According to r2SCAN, HfCoGe (space group Pnma) has a V/N of 15.1 Å³ per atom.